DFT results

Task: estimate the r²SCAN result for CuSn4S8 (F-43m, No. 216).
Answer: shortest Cu–S distance 2.31 Å and shortest Sn–S distance 2.58 Å